Simulation summary

| Crystal | Space group | Functional | Result |
|---|---|---|---|
| ZnBeSi₂P₄ | I-4 | DFT (r2SCAN) | n_o 3.012; n (E ∥ c) 3.042 |
| Ga₂InN₃ | Cc | DFT (r2SCAN) | refractive index for light polarized at θ = 28° from z and φ = 180° from x 2.517; refractive index n_b (E ∥ b) 2.525; refractive index for light polarized at θ = 62° from z and φ = 0° from x 2.534 |